Calculated properties

Compound	Symmetry	System	experiment	Theory	Remark	Result
ErMn2O5	Pbam	at 600 K	-	r2SCAN+U	-	lattice thermal conductivity κ<sub>L</sub> in the a direction 3.4 W/(m·K); lattice contribution to the b-axis thermal conductivity 4.6 W/(m·K); κ<sub>lat</sub> (c axis) 5.2 W/(m·K)
monoclinic sodium metathioantimonite	-	at T = 300 K	-	r2SCAN	-	lattice thermal conductivity κ<sub>L</sub> in the a direction 1.6 W/(m·K); lattice contribution to the b-axis thermal conductivity 1.2 W/(m·K); κ<sub>lat</sub> (c axis) 1.8 W/(m·K)
SrMg2O3	Immm	at 600 K	-	r2SCAN	-	lattice thermal conductivity (k<sub>L</sub>) 5.5 W/(m·K); lattice thermal conductivity without isotope scattering 5.6 W/(m·K); lattice thermal conductivity κ<sub>L</sub> for 100 nm grains 4.3 W/(m·K); lattice thermal diffusivity 1.7 mm²/s; isochoric volumetric heat capacity 3.18 MJ/(m³ K); anharmonic phonon line width in % of frequency (heat-capacity-weighted average) 4.3
barium aluminum silicate	C2/c	at T = 300 K	thermal conductivity 3.25 W/(m K) (celsian, 298 K), thermal conductivity 1.42 W/(m K) (celsian, bulk average, natural mineral, from water-saturated powder, needle probe)	r2SCAN	-	lattice thermal conductivity κ<sub>L</sub> in the a direction 2.2 W/(m·K); lattice contribution to the b-axis thermal conductivity 1.6 W/(m·K); κ<sub>lat</sub> (c axis) 2.0 W/(m·K)
Ce4 O4 S3	Pbam	at T = 600 K	-	r2SCAN	-	lattice thermal conductivity κ<sub>L</sub> in the a direction 1.0 W/(m·K); lattice contribution to the b-axis thermal conductivity 0.81 W/(m·K); κ<sub>lat</sub> (c axis) 1.4 W/(m·K)
FeSbO2F2	C2/c	at 300 K	-	r2SCAN+U	-	lattice thermal conductivity κ<sub>L</sub> in the a direction 7.9 W/(m·K); lattice contribution to the b-axis thermal conductivity 4.7 W/(m·K); κ<sub>lat</sub> (c axis) 6.6 W/(m·K)
Ag2 Al1 O4 Sc1	P-3m1	at T = 300 K	-	r2SCAN	-	lattice thermal conductivity (k<sub>L</sub>) 20 W/(m·K); lattice thermal conductivity without isotope scattering 20 W/(m·K); lattice thermal conductivity κ<sub>L</sub> for 100 nm grains 13 W/(m·K); lattice thermal diffusivity 7.5 mm²/s; isochoric volumetric heat capacity 2.60 MJ/(m³ K); anharmonic phonon line width in % of frequency (heat-capacity-weighted average) 1.6
hafnium(IV) sulfide	R-3m	at T = 300 K	-	r2SCAN+rVV10	-	lattice thermal conductivity (k<sub>L</sub>) 13 W/(m·K); lattice thermal conductivity without isotope scattering 13 W/(m·K); lattice thermal conductivity κ<sub>L</sub> for 100 nm grains 6.3 W/(m·K); lattice thermal diffusivity 7.9 mm²/s; isochoric volumetric heat capacity 1.63 MJ/(m³ K); anharmonic phonon line width in % of frequency (heat-capacity-weighted average) 3.2
D019 Mn<sub>3</sub>Ga	P6<sub>3</sub>/mmc	at T = 600 K	-	r2SCAN	metallic, and in good metals electrons carry most of the heat; the lattice part leaves out scattering by electrons, so may be too high	lattice thermal conductivity κ<sub>L</sub> in the a direction 5.1 W/(m·K); lattice contribution to the b-axis thermal conductivity 5.1 W/(m·K); κ<sub>lat</sub> (c axis) 7.3 W/(m·K)
CoGa2Se4	I-4	at 600 K	-	r2SCAN	-	lattice thermal conductivity κ<sub>L</sub> in the a direction 4.2 W/(m·K); lattice contribution to the b-axis thermal conductivity 4.2 W/(m·K); κ<sub>lat</sub> (c axis) 5.3 W/(m·K)
Al1 Si1 Te1	R-3m	at T = 600 K	-	r2SCAN+rVV10	-	lattice thermal conductivity (k<sub>L</sub>) 10 W/(m·K); lattice thermal conductivity without isotope scattering 10 W/(m·K); lattice thermal conductivity κ<sub>L</sub> for 100 nm grains 6.1 W/(m·K); lattice thermal diffusivity 6.7 mm²/s; isochoric volumetric heat capacity 1.48 MJ/(m³ K); anharmonic phonon line width in % of frequency (heat-capacity-weighted average) 1.2
B3 V2	Cmcm	at T = 600 K	-	r2SCAN	metallic, and in good metals electrons carry most of the heat; by r2SCAN, their part is 56 W/(m K) at 300 K; the lattice part leaves out scattering by electrons, so may be too high	lattice thermal conductivity (k<sub>L</sub>) 39 W/(m·K); lattice thermal conductivity without isotope scattering 40 W/(m·K); lattice thermal conductivity κ<sub>L</sub> for 100 nm grains 19 W/(m·K); lattice thermal diffusivity 8.9 mm²/s; isochoric volumetric heat capacity 4.37 MJ/(m³ K); anharmonic phonon line width in % of frequency (heat-capacity-weighted average) 1.0
Cr1 Nb1 S1 Se4	P2<sub>1</sub>/m	at T = 600 K	-	r2SCAN+rVV10	metallic, and in good metals electrons carry most of the heat; the lattice part leaves out scattering by electrons, so may be too high	lattice thermal conductivity (k<sub>L</sub>) 2.8 W/(m·K); lattice thermal conductivity without isotope scattering 2.8 W/(m·K); lattice thermal conductivity κ<sub>L</sub> for 100 nm grains 2.2 W/(m·K); lattice thermal diffusivity 1.4 mm²/s; isochoric volumetric heat capacity 1.94 MJ/(m³ K); anharmonic phonon line width in % of frequency (heat-capacity-weighted average) 1.9
O9 Si3 Sr1 Ti1	P-6c2	at T = 300 K	-	r2SCAN	-	lattice thermal conductivity (k<sub>L</sub>) 3.0 W/(m·K); lattice thermal conductivity without isotope scattering 3.0 W/(m·K); lattice thermal conductivity κ<sub>L</sub> for 100 nm grains 2.5 W/(m·K); lattice thermal diffusivity 1.4 mm²/s; isochoric volumetric heat capacity 2.10 MJ/(m³ K); anharmonic phonon line width in % of frequency (heat-capacity-weighted average) 2.1
Sr3SbN	P63/mmc	at 300 K	-	r2SCAN+rVV10	-	lattice thermal conductivity κ<sub>L</sub> in the a direction 1.4 W/(m·K); lattice contribution to the b-axis thermal conductivity 1.4 W/(m·K); κ<sub>lat</sub> (c axis) 5.6 W/(m·K)
CaCN2	R-3m	at 600 K	-	r2SCAN	-	lattice thermal conductivity κ<sub>L</sub> in the a direction 5.3 W/(m·K); lattice contribution to the b-axis thermal conductivity 5.3 W/(m·K); κ<sub>lat</sub> (c axis) 6.0 W/(m·K)
Ag1 Al2 Au1 O4	P-6m2	at T = 300 K	-	r2SCAN	-	lattice thermal conductivity (k<sub>L</sub>) 37 W/(m·K); lattice thermal conductivity without isotope scattering 37 W/(m·K); lattice thermal conductivity κ<sub>L</sub> for 100 nm grains 23 W/(m·K); lattice thermal diffusivity 13 mm²/s; isochoric volumetric heat capacity 2.75 MJ/(m³ K); anharmonic phonon line width in % of frequency (heat-capacity-weighted average) 0.85
Ta5Ge3	I4/mcm	at 600 K	-	r2SCAN	metallic, and in good metals electrons carry most of the heat; by r2SCAN, their part is 22 W/(m K) at 300 K; the lattice part leaves out scattering by electrons, so may be too high	lattice thermal conductivity κ<sub>L</sub> in the a direction 4.8 W/(m·K); lattice contribution to the b-axis thermal conductivity 4.8 W/(m·K); κ<sub>lat</sub> (c axis) 3.8 W/(m·K)
Ni2CrTi3(PO4)6	R3	at 300 K	-	r2SCAN+U	-	lattice thermal conductivity κ<sub>L</sub> in the a direction 3.4 W/(m·K); lattice contribution to the b-axis thermal conductivity 3.4 W/(m·K); κ<sub>lat</sub> (c axis) 3.1 W/(m·K)
V3B2	P4/mbm	at 600 K	-	r2SCAN	metallic, and in good metals electrons carry most of the heat; by r2SCAN, their part is 75 W/(m K) at 300 K; the lattice part leaves out scattering by electrons, so may be too high	lattice thermal conductivity (k<sub>L</sub>) 51 W/(m·K); lattice thermal conductivity without isotope scattering 51 W/(m·K); lattice thermal conductivity κ<sub>L</sub> for 100 nm grains 26 W/(m·K); lattice thermal diffusivity 13 mm²/s; isochoric volumetric heat capacity 3.86 MJ/(m³ K); anharmonic phonon line width in % of frequency (heat-capacity-weighted average) 0.71
B-divanadium pentoxide	-	at T = 300 K	V2O5 (Pmmn): thermal conductivity 4.4 W/(m K) (298 K)	r2SCAN	-	lattice thermal conductivity κ<sub>L</sub> in the a direction 9.0 W/(m·K); lattice contribution to the b-axis thermal conductivity 6.5 W/(m·K); κ<sub>lat</sub> (c axis) 5.9 W/(m·K)
Cl4 Sr1 Zn1	I4<sub>1</sub>/a	at T = 300 K	-	r2SCAN+rVV10	-	lattice thermal conductivity (k<sub>L</sub>) 1.5 W/(m·K); lattice thermal conductivity without isotope scattering 1.5 W/(m·K); lattice thermal conductivity κ<sub>L</sub> for 100 nm grains 1.2 W/(m·K); lattice thermal diffusivity 0.94 mm²/s; isochoric volumetric heat capacity 1.57 MJ/(m³ K); anharmonic phonon line width in % of frequency (heat-capacity-weighted average) 3.7
Cu1 Ga1 Se1 Te1	I2<sub>1</sub>2<sub>1</sub>2<sub>1</sub>	at T = 600 K	-	r2SCAN+rVV10	-	lattice thermal conductivity (k<sub>L</sub>) 3.4 W/(m·K); lattice thermal conductivity without isotope scattering 3.5 W/(m·K); lattice thermal conductivity κ<sub>L</sub> for 100 nm grains 2.0 W/(m·K); lattice thermal diffusivity 2.0 mm²/s; isochoric volumetric heat capacity 1.69 MJ/(m³ K); anharmonic phonon line width in % of frequency (heat-capacity-weighted average) 4.1
defect chalcopyrite cadmium aluminum sulfide	-	at T = 300 K	-	r2SCAN	-	lattice thermal conductivity (k<sub>L</sub>) 6.8 W/(m·K); lattice thermal conductivity without isotope scattering 6.9 W/(m·K); lattice thermal conductivity κ<sub>L</sub> for 100 nm grains 3.0 W/(m·K); lattice thermal diffusivity 4.3 mm²/s; isochoric volumetric heat capacity 1.57 MJ/(m³ K); anharmonic phonon line width in % of frequency (heat-capacity-weighted average) 1.1
Co1 Cu1 S4 Sn1	Imma	at T = 600 K	-	r2SCAN	-	lattice thermal conductivity κ<sub>L</sub> in the a direction 3.7 W/(m·K); lattice contribution to the b-axis thermal conductivity 3.5 W/(m·K); κ<sub>lat</sub> (c axis) 3.4 W/(m·K)
Nb2O5	P212121	at 300 K	Nb2O5 (amorphous): thermal conductivity 1.1 W/(m K) (film, 298 K, after heating to 500 C, picosecond thermoreflectance)	r2SCAN	-	lattice thermal conductivity (k<sub>L</sub>) 2.8 W/(m·K); lattice thermal conductivity without isotope scattering 2.8 W/(m·K); lattice thermal conductivity κ<sub>L</sub> for 100 nm grains 2.2 W/(m·K); lattice thermal diffusivity 1.3 mm²/s; isochoric volumetric heat capacity 2.10 MJ/(m³ K); anharmonic phonon line width in % of frequency (heat-capacity-weighted average) 2.7
Al2 Mg1 Se3 Te1	P1	at T = 600 K	-	r2SCAN+rVV10	-	lattice thermal conductivity (k<sub>L</sub>) 3.4 W/(m·K); lattice thermal conductivity without isotope scattering 3.5 W/(m·K); lattice thermal conductivity κ<sub>L</sub> for 100 nm grains 2.3 W/(m·K); lattice thermal diffusivity 2.3 mm²/s; isochoric volumetric heat capacity 1.50 MJ/(m³ K); anharmonic phonon line width in % of frequency (heat-capacity-weighted average) 1.9
Ag2 In1 O4 Y1	P-3m1	at T = 300 K	-	r2SCAN	-	lattice thermal conductivity (k<sub>L</sub>) 13 W/(m·K); lattice thermal conductivity without isotope scattering 13 W/(m·K); lattice thermal conductivity κ<sub>L</sub> for 100 nm grains 7.8 W/(m·K); lattice thermal diffusivity 5.8 mm²/s; isochoric volumetric heat capacity 2.20 MJ/(m³ K); anharmonic phonon line width in % of frequency (heat-capacity-weighted average) 2.1
chalcopyrite copper aluminum selenide	-	at T = 300 K	-	r2SCAN	-	lattice thermal conductivity (k<sub>L</sub>) 5.7 W/(m·K); lattice thermal conductivity without isotope scattering 5.8 W/(m·K); lattice thermal conductivity κ<sub>L</sub> for 100 nm grains 2.5 W/(m·K); lattice thermal diffusivity 3.3 mm²/s; isochoric volumetric heat capacity 1.76 MJ/(m³ K); anharmonic phonon line width in % of frequency (heat-capacity-weighted average) 1.7
Mn1 N2 Sr1	P2<sub>1</sub>/c	at T = 300 K	-	r2SCAN	-	lattice thermal conductivity κ<sub>L</sub> in the a direction 2.7 W/(m·K); lattice contribution to the b-axis thermal conductivity 2.3 W/(m·K); κ<sub>lat</sub> (c axis) 2.4 W/(m·K)
Mg2MnTe3	Cc	at 300 K	-	r2SCAN+rVV10	-	lattice thermal conductivity (k<sub>L</sub>) 9.5 W/(m·K); lattice thermal conductivity without isotope scattering 9.7 W/(m·K); lattice thermal conductivity κ<sub>L</sub> for 100 nm grains 4.0 W/(m·K); lattice thermal diffusivity 7.9 mm²/s; isochoric volumetric heat capacity 1.20 MJ/(m³ K); anharmonic phonon line width in % of frequency (heat-capacity-weighted average) 1.0
manganese(II) selenate	Pnma	at T = 300 K	-	r2SCAN+U	-	lattice thermal conductivity (k<sub>L</sub>) 1.8 W/(m·K); lattice thermal conductivity without isotope scattering 1.8 W/(m·K); lattice thermal conductivity κ<sub>L</sub> for 100 nm grains 1.5 W/(m·K); lattice thermal diffusivity 0.77 mm²/s; isochoric volumetric heat capacity 2.28 MJ/(m³ K); anharmonic phonon line width in % of frequency (heat-capacity-weighted average) 4.9